Relaxed structures from a DFT study of C on In's site at the In core of the 30° Shockley partial in InP (F-43m)

They can include metastable forms and reference structures, such as a clean host or a free molecule. Learned potentials proposed many of the starting structures, and made any amorphous part.

The defect in the dipole's cell (CIn287P288, charge -1), relaxed in r2SCAN:
576
Lattice="22.3452 -20.4671 0.9988 21.172 20.4671 -0.9253 0 0 16.707" pbc="T T T"
P 13.004 9.799 -0.41
In 27.55 7.22 -0.257
P 27.517 9.773 -0.257
In 15.428 10.65 -0.279
In 29.922 10.614 -0.336
P 15.458 13.219 -0.256
P 17.893 6.393 -0.23
P 25.146 6.374 -0.197
In 20.311 7.23 -0.195
P 20.283 9.787 -0.211
In 22.697 10.63 -0.206
P 22.698 13.187 -0.166
In 25.105 14.034 -0.2
In 17.885 14.058 -0.176
In 25.221 3.82 -0.138
P 17.947 16.618 -0.08
P 25.128 16.589 -0.115
In 20.375 17.473 -0.058
In 15.861 0.44 0.036
In 22.969 0.415 0.029
P 13.523 -0.486 0.142
In 28.034 -2.952 0.241
P 32.919 -3.731 0.34
In 13.552 -3.04 0.295
In 11.181 -6.576 0.486
In 32.937 -6.316 0.477
P 11.229 -4.06 0.496
P 8.746 -7.309 0.623
In 6.348 -3.013 0.739
In 35.267 -2.787 0.841
P 6.384 -0.449 0.874
In 4.05 0.467 0.993
P 42.905 -0.432 1.105
In 40.503 0.429 1.167
P 4.402 3.002 1.244
In 6.858 3.833 1.305
P 35.123 -0.146 1.445
P 6.921 6.393 1.418
In 35.878 3.755 1.52
P 9.972 -0.643 1.641
P 35.919 6.327 1.557
In 9.361 7.213 1.614
P 33.554 2.561 1.708
P 11.891 2.92 1.717
In 31.173 7.231 1.701
P 31.147 9.782 1.733
In 11.797 10.685 1.658
C 33.562 0.728 1.806
In 14.302 3.825 1.844
P 14.243 6.386 1.76
P 28.768 6.39 1.825
In 16.665 7.237 1.848
P 16.65 9.799 1.817
In 26.312 10.626 1.837
In 28.821 3.837 1.864
P 21.524 6.379 1.901
In 23.934 7.226 1.889
P 23.904 9.782 1.88
In 19.072 10.639 1.876
P 19.088 13.199 1.912
P 26.306 13.181 1.874
In 21.505 14.047 1.932
P 31.948 -0.117 1.952
P 19.186 2.977 1.952
P 26.434 2.968 1.953
In 21.597 3.824 1.965
P 21.56 16.606 2.023
In 23.973 17.469 1.999
P 24.225 -0.434 2.113
In 12.244 0.409 2.144
In 19.357 0.427 2.132
In 26.633 0.416 2.079
In 21.932 -16.611 2.25
P 16.957 -0.43 2.184
P 19.522 -17.479 2.303
P 22.008 -14.051 2.336
In 24.428 -13.193 2.34
In 21.999 -6.394 2.338
P 21.945 -3.836 2.262
In 17.107 -2.983 2.298
In 24.36 -2.987 2.269
In 17.158 -13.248 2.396
P 17.186 -10.683 2.425
P 24.465 -10.628 2.37
In 19.596 -9.812 2.374
In 26.888 -9.764 2.414
P 19.585 -7.251 2.357
P 26.911 -7.19 2.382
In 14.757 -6.414 2.447
P 14.714 -3.857 2.408
P 29.362 -3.698 2.351
In 31.809 -2.757 2.406
In 29.339 -6.296 2.452
In 9.965 -3.109 2.481
P 31.729 -10.673 2.556
In 12.379 -9.835 2.565
P 12.362 -7.286 2.609
P 34.162 -7.198 2.588
In 7.539 -6.448 2.716
In 36.581 -6.328 2.794
P 7.561 -3.896 2.777
In 7.818 0.426 2.805
P 36.611 -3.737 2.863
In 39.078 -2.97 3
P 2.953 -0.437 3.099
P 39.211 -0.411 3.214
In 0.562 0.439 3.153
In 36.807 0.481 3.33
P 8.132 2.927 3.376
P 37.105 3.014 3.607
In 10.592 3.724 3.746
In 32.405 3.778 3.712
P 10.584 6.313 3.724
In 34.767 7.232 3.653
P 32.383 6.345 3.755
In 13 7.219 3.83
P 13.005 9.797 3.766
In 29.935 10.635 3.823
P 17.886 6.38 3.947
In 27.552 7.237 3.911
P 27.526 9.791 3.916
In 15.423 10.666 3.886
P 15.439 13.242 3.896
In 30.325 0.452 3.99
P 15.528 2.97 3.97
P 30.011 2.99 3.962
In 17.952 3.821 4.025
In 25.217 3.828 4.027
P 25.15 6.382 3.975
In 20.305 7.227 3.983
P 20.284 9.786 3.965
In 22.699 10.635 3.972
P 22.713 13.195 4.01
In 17.873 14.058 3.996
In 25.124 14.051 3.977
P 22.819 2.971 4.059
P 17.927 16.62 4.088
P 25.187 16.612 4.059
In 20.355 17.47 4.115
P 20.599 -0.436 4.205
P 27.899 -0.412 4.163
In 15.664 0.424 4.234
In 22.995 0.42 4.183
P 23.124 -17.471 4.334
In 25.548 -16.61 4.338
In 20.728 -2.989 4.343
In 18.338 -16.605 4.401
P 25.627 -14.05 4.431
In 20.799 -13.197 4.426
P 23.228 -7.228 4.431
In 18.381 -6.4 4.446
P 18.326 -3.845 4.378
P 25.608 -3.821 4.371
In 28.029 -2.96 4.402
P 13.224 -0.441 4.368
P 18.386 -14.052 4.475
In 28.054 -13.203 4.496
P 20.819 -10.639 4.46
P 28.093 -10.636 4.512
In 15.999 -9.817 4.522
In 23.236 -9.788 4.452
P 15.979 -7.264 4.516
In 25.65 -6.381 4.454
In 13.48 -2.99 4.474
P 13.6 -10.691 4.616
In 30.52 -9.784 4.621
P 30.537 -7.202 4.562
P 33.004 -3.723 4.554
In 11.118 -6.369 4.669
In 32.956 -6.318 4.654
P 11.062 -3.778 4.689
P 8.739 -7.278 4.793
In 6.433 -3.006 4.908
In 35.446 -2.995 5.024
P 6.726 -0.445 4.999
In 4.281 0.426 5.134
P 42.833 -0.434 5.273
In 40.436 0.438 5.327
P 4.438 2.982 5.409
P 35.741 -0.459 5.464
In 6.88 3.815 5.461
P 6.931 6.38 5.579
In 35.978 3.931 5.707
P 35.972 6.464 5.751
In 9.363 7.209 5.781
In 31.164 7.229 5.846
In 11.794 10.674 5.836
In 33.583 0.652 5.876
P 11.841 2.883 5.924
P 33.57 3.131 5.887
P 14.23 6.363 5.941
P 31.145 9.782 5.887
In 14.273 3.795 6.034
In 28.794 3.845 6.038
P 28.76 6.394 5.993
In 16.653 7.229 6.02
P 16.642 9.795 5.983
In 19.066 10.635 6.049
In 26.311 10.621 6.013
P 19.193 2.977 6.125
P 26.414 2.971 6.122
In 21.603 3.824 6.14
P 21.526 6.379 6.076
In 23.937 7.223 6.065
P 23.902 9.779 6.057
P 19.086 13.198 6.08
P 26.3 13.174 6.057
In 21.504 14.048 6.102
P 31.391 -0.438 6.22
In 26.601 0.422 6.222
P 21.562 16.608 6.186
In 23.977 17.478 6.156
P 16.976 -0.438 6.28
P 24.2 -0.437 6.281
In 19.371 0.426 6.266
In 21.923 -16.613 6.428
P 21.943 -3.832 6.443
In 24.358 -2.987 6.441
P 19.509 -17.478 6.477
P 21.996 -14.055 6.509
In 24.414 -13.198 6.517
P 24.446 -10.639 6.544
P 19.591 -7.233 6.54
In 22.005 -6.388 6.515
P 14.714 -3.865 6.532
P 29.262 -3.815 6.529
In 17.106 -2.99 6.452
In 17.212 -13.181 6.581
P 17.207 -10.632 6.612
In 19.617 -9.787 6.555
In 26.87 -9.796 6.594
P 26.869 -7.233 6.558
In 14.762 -6.42 6.601
In 29.292 -6.382 6.636
In 31.696 -2.978 6.602
In 12.101 0.396 6.565
P 31.726 -10.679 6.728
In 12.378 -9.841 6.695
P 12.364 -7.292 6.694
P 34.162 -7.214 6.773
In 7.533 -6.464 6.903
In 9.928 -3.104 6.917
In 36.595 -6.399 7.008
P 7.53 -3.916 6.998
P 36.652 -3.836 7.123
In 39.092 -2.998 7.201
P 2.979 -0.425 7.184
In 7.674 0.441 7.234
In 0.579 0.437 7.264
P 39.29 -0.44 7.439
In 36.921 0.468 7.596
P 8.084 2.962 7.578
P 9.927 -0.634 7.746
P 37.104 3.016 7.776
In 10.559 3.741 7.94
P 10.571 6.323 7.902
In 34.764 7.296 7.854
P 13.003 9.791 7.944
In 32.328 3.941 7.985
P 32.352 6.475 7.957
In 12.993 7.215 8.008
In 29.925 10.611 7.993
P 15.559 2.974 8.143
P 29.983 3.003 8.129
P 17.892 6.396 8.123
In 27.552 7.222 8.095
P 20.28 9.79 8.143
P 27.519 9.774 8.092
In 15.431 10.634 8.073
In 22.696 10.631 8.15
P 15.462 13.199 8.097
P 22.814 2.967 8.24
In 17.97 3.841 8.197
In 25.215 3.818 8.216
P 25.148 6.373 8.153
In 20.312 7.232 8.16
P 22.694 13.189 8.189
In 17.887 14.044 8.178
In 25.103 14.035 8.155
P 25.123 16.59 8.24
P 27.751 -0.446 8.344
In 30.115 0.461 8.258
P 17.959 16.603 8.276
In 20.383 17.469 8.297
P 20.559 -0.429 8.386
In 15.865 0.44 8.39
In 22.968 0.414 8.36
P 23.13 -17.476 8.501
In 25.556 -16.618 8.498
P 25.576 -3.841 8.548
In 20.712 -2.981 8.518
P 13.525 -0.484 8.495
In 18.339 -16.61 8.584
P 25.627 -14.06 8.597
In 20.804 -13.202 8.61
P 20.82 -10.645 8.639
In 23.234 -9.798 8.634
P 23.217 -7.24 8.61
In 18.371 -6.386 8.625
In 25.634 -6.398 8.635
P 18.305 -3.83 8.556
In 13.553 -3.039 8.646
In 27.993 -2.99 8.589
P 18.395 -14.054 8.656
In 28.058 -13.226 8.665
P 28.089 -10.659 8.687
In 15.991 -9.79 8.705
P 15.962 -7.236 8.699
P 30.527 -7.232 8.742
P 32.984 -3.759 8.741
P 13.578 -10.621 8.802
In 30.516 -9.808 8.801
In 11.183 -6.576 8.835
In 32.95 -6.342 8.842
P 11.23 -4.059 8.847
P 8.748 -7.311 8.965
In 6.346 -3.017 9.095
In 35.422 -2.931 9.201
P 6.379 -0.452 9.229
In 4.041 0.462 9.348
P 42.939 -0.438 9.448
In 40.548 0.429 9.515
P 35.611 -0.393 9.608
P 4.398 2.997 9.6
In 6.854 3.827 9.66
P 6.917 6.386 9.773
In 35.924 3.896 9.883
P 35.973 6.442 9.916
P 9.97 -0.645 9.994
P 33.52 3.126 10.033
In 9.357 7.201 9.969
In 11.793 10.664 10.017
P 11.891 2.918 10.071
P 14.242 6.383 10.116
In 31.143 7.289 10.066
P 31.138 9.829 10.085
In 14.302 3.823 10.198
P 28.762 6.388 10.18
In 16.665 7.235 10.204
In 23.941 7.222 10.246
P 16.647 9.798 10.178
P 23.908 9.779 10.233
In 19.069 10.638 10.233
In 26.317 10.626 10.191
P 26.308 13.18 10.227
P 31.26 -0.458 10.328
P 19.19 2.978 10.307
P 26.424 2.969 10.31
In 21.602 3.821 10.323
In 28.815 3.832 10.25
P 21.529 6.378 10.254
P 19.083 13.199 10.275
In 21.5 14.048 10.289
In 26.563 0.417 10.437
P 21.554 16.607 10.388
In 23.969 17.468 10.357
P 16.967 -0.425 10.539
P 24.172 -0.444 10.466
In 12.243 0.407 10.499
In 19.371 0.428 10.488
In 21.934 -16.62 10.605
P 21.93 -3.837 10.614
In 24.342 -2.995 10.62
P 19.524 -17.482 10.654
P 22.004 -14.062 10.689
In 24.421 -13.213 10.694
P 24.443 -10.653 10.724
In 19.614 -9.792 10.729
P 26.854 -7.251 10.735
P 19.586 -7.237 10.71
In 21.997 -6.392 10.691
P 29.226 -3.844 10.706
In 17.112 -2.978 10.652
In 31.64 -2.961 10.748
In 33.5 0.659 10.654
In 17.205 -13.189 10.755
P 17.205 -10.637 10.78
In 26.865 -9.811 10.768
In 14.76 -6.404 10.802
In 29.275 -6.403 10.81
P 14.718 -3.849 10.761
In 9.965 -3.111 10.834
P 31.724 -10.688 10.912
In 12.381 -9.817 10.925
P 12.364 -7.27 10.964
P 34.163 -7.226 10.955
In 7.545 -6.46 11.068
P 7.563 -3.905 11.13
In 36.594 -6.401 11.177
In 7.815 0.422 11.161
P 36.652 -3.84 11.271
In 39.097 -3.009 11.373
P 2.944 -0.438 11.46
In 0.549 0.433 11.525
P 39.357 -0.46 11.588
In 36.973 0.377 11.692
P 8.129 2.923 11.731
P 37.095 2.958 11.926
In 34.778 7.268 12.024
In 10.589 3.721 12.101
P 10.581 6.309 12.08
P 13.004 9.79 12.127
In 32.378 3.978 12.159
P 32.353 6.503 12.15
In 12.998 7.213 12.187
In 29.939 10.632 12.202
P 15.529 2.97 12.324
P 30.035 2.968 12.313
P 17.887 6.379 12.303
P 25.158 6.377 12.333
In 20.307 7.225 12.337
In 27.56 7.238 12.275
P 20.286 9.785 12.32
P 27.529 9.791 12.273
In 22.701 10.634 12.325
In 15.424 10.655 12.258
P 15.44 13.225 12.294
In 25.125 14.05 12.331
P 22.823 2.97 12.421
In 17.955 3.82 12.38
In 25.223 3.821 12.398
P 22.714 13.194 12.364
In 17.87 14.053 12.366
P 25.187 16.611 12.415
In 30.121 0.392 12.461
P 17.92 16.612 12.48
In 20.345 17.469 12.486
P 27.739 -0.452 12.554
P 20.607 -0.433 12.571
In 15.668 0.423 12.588
In 23.006 0.419 12.566
P 23.117 -17.477 12.695
In 25.543 -16.618 12.696
P 18.329 -3.839 12.735
P 25.56 -3.848 12.727
In 20.731 -2.986 12.703
P 13.227 -0.439 12.722
In 18.314 -16.628 12.753
P 18.39 -14.067 12.828
P 25.622 -14.059 12.789
In 20.798 -13.209 12.784
P 20.813 -10.649 12.815
In 23.228 -9.801 12.809
P 23.208 -7.244 12.787
In 18.386 -6.392 12.804
In 25.626 -6.404 12.812
In 13.482 -2.989 12.829
In 27.974 -2.996 12.766
In 28.05 -13.214 12.854
P 28.086 -10.65 12.868
In 16.008 -9.799 12.882
P 15.983 -7.249 12.873
P 30.527 -7.227 12.915
P 32.98 -3.737 12.884
P 13.608 -10.658 12.978
In 30.515 -9.802 12.98
In 11.119 -6.367 13.029
In 32.944 -6.32 13.008
P 11.064 -3.776 13.045
P 8.742 -7.28 13.155
In 6.435 -3.011 13.261
In 35.441 -2.979 13.368
P 6.723 -0.448 13.355
In 33.601 0.629 13.445
In 4.276 0.423 13.493
P 42.826 -0.436 13.659
P 35.833 -0.486 13.818
In 40.421 0.423 13.761
P 4.437 2.979 13.767
In 6.879 3.814 13.816
P 6.93 6.38 13.938
In 35.95 3.889 14.031
P 35.981 6.435 14.095
In 9.363 7.21 14.138
P 33.574 3.07 14.197
In 11.792 10.682 14.191
P 11.841 2.882 14.278
P 14.23 6.361 14.297
In 31.169 7.232 14.292
P 16.645 9.79 14.349
P 31.145 9.787 14.281
In 14.272 3.793 14.387
In 28.824 3.837 14.384
P 21.528 6.378 14.43
P 28.765 6.39 14.357
In 16.654 7.224 14.377
In 23.938 7.222 14.418
P 23.904 9.777 14.41
In 19.069 10.633 14.406
In 26.312 10.62 14.369
P 19.09 13.194 14.443
P 26.301 13.173 14.411
P 31.488 -0.377 14.516
P 19.194 2.976 14.481
P 26.434 2.969 14.49
In 21.604 3.822 14.498
In 21.506 14.047 14.457
P 21.565 16.606 14.547
In 23.977 17.478 14.512
P 16.978 -0.438 14.638
In 19.373 0.425 14.628
P 24.216 -0.433 14.677
In 26.625 0.42 14.672
P 19.494 -17.486 14.836
In 21.908 -16.619 14.787
P 21.943 -3.832 14.805
In 17.107 -2.99 14.81
In 24.358 -2.986 14.812
P 21.992 -14.06 14.87
In 17.209 -13.191 14.927
In 24.409 -13.202 14.874
P 24.443 -10.643 14.901
In 19.616 -9.79 14.91
In 26.866 -9.797 14.947
P 19.591 -7.235 14.897
P 26.864 -7.235 14.912
In 22.004 -6.388 14.876
P 14.715 -3.864 14.89
P 29.246 -3.816 14.871
In 31.654 -2.901 14.887
In 12.101 0.396 14.918
P 17.208 -10.639 14.965
In 14.762 -6.419 14.961
In 29.286 -6.378 14.979
P 31.726 -10.678 15.089
In 12.379 -9.84 15.063
P 12.365 -7.291 15.055
P 34.155 -7.205 15.127
In 7.534 -6.465 15.263
In 9.929 -3.105 15.272
In 36.575 -6.355 15.381
P 7.531 -3.917 15.353
P 36.595 -3.782 15.521
P 2.977 -0.425 15.547
In 39.048 -2.97 15.57
In 0.576 0.435 15.638
In 7.676 0.443 15.585
P 39.17 -0.415 15.853
P 8.087 2.963 15.932
In 36.717 0.44 16.035
P 9.928 -0.634 16.101
P 37.084 2.985 16.114
In 34.759 7.252 16.198
In 10.561 3.744 16.294
P 10.574 6.327 16.258
P 32.391 6.327 16.348
In 32.437 3.74 16.366
In 12.995 7.222 16.361
P 15.557 2.974 16.497
P 30.016 3.006 16.479
In 30.371 0.483 16.641
P 22.818 2.968 16.598
In 17.968 3.838 16.551
P 20.56 -0.43 16.75
P 27.94 -0.403 16.747
P 23.128 -17.475 16.857
In 18.317 -16.625 16.941
In 25.554 -16.614 16.853
P 18.305 -3.836 16.913
P 25.613 -3.818 16.91
In 20.712 -2.983 16.879
P 18.383 -14.067 17.008
P 25.628 -14.055 16.953
In 20.794 -13.204 16.967
In 28.059 -13.217 17.02
P 20.821 -10.646 16.994
P 28.091 -10.648 17.043
In 23.237 -9.79 16.991
P 23.232 -7.23 16.967
In 18.367 -6.394 16.982
In 25.653 -6.377 16.994
In 15.986 -9.809 17.059
P 15.96 -7.252 17.054
P 30.524 -7.212 17.091
P 13.578 -10.659 17.158
In 30.515 -9.791 17.157
